crystal, symmetry, case, theory, calculated band gap [eV]
platinum monoboride, No. 139, +1.8% shear deformation between [110] and [001], r2SCAN-L, 0.00